C3NH5Br, two-dimensional crystal by HSE06 hybrid DFT -> electron affinity 2.53 eV
SrYBS4 in P21/m, neutral S-on-B antisite defect, 28 atoms/cell by r2SCAN meta-GGA -> total spin moment per cell 1 μB, maximum local spin moment 0.210 μB